{"formula": "2H delafossite AgCoO2", "case": "hole transport", "xc": "r²SCAN+U+SOC", "thermoelectric power (TEP) at 300 K with doping of 1e+18 per cubic centimetre [μV/K]": 826, "thermoelectric power (TEP) at 300 K with doping of 1e+19 per cubic centimetre [μV/K]": 628, "thermoelectric power (TEP) at 300 K with doping of 1e+20 per cubic centimetre [μV/K]": 430, "thermoelectric power (TEP) at 300 K with doping of 1e+21 per cubic centimetre [μV/K]": 231}